Calculated properties

crystal & space group & functional & result & experimental value \\
\hline
monoclinic AlGa$_4$In$_3$P$_8$ & Pm, #6 & DFT (PBE) & lattice constant a 6.961 angstrom; lattice constant b 4.007 angstrom; c-axis length 13.30 angstrom; D$_{calc}$ 4.081 g/cm^3; mean distance to the closest neighbouring atom 2.414 angstrom; conventional unit cell angle β 99.90 degrees & - \\
trigonal GeSiO$_4$ & P321, #150 & r2SCAN meta-GGA & lattice constant a 5.105 angstrom; c-axis length 8.888 angstrom; D$_{calc}$ 2.727 g/cm^3; mean distance to the closest neighbouring atom 1.659 angstrom; shortest center-to-vertex distance in the O coordination polyhedron 1.604 angstrom; longest center-to-vertex distance in the O coordination polyhedron 1.743 angstrom & - \\
cubic SnCuMg & F$\bar{4}$3m, #216 & DFT (PBE) & lattice constant a 6.248 angstrom; D$_{calc}$ 5.625 g/cm^3; mean distance to the closest neighbouring atom 2.705 angstrom & a = 6.26 Å (CaF2 type) \\
Hg4Te3Se & P-43m & DFT (PBEsol) & lattice constant a 6.426 angstrom; D$_{calc}$ 7.910 g/cm^3; mean distance to the closest neighbouring atom 2.741 angstrom & - \\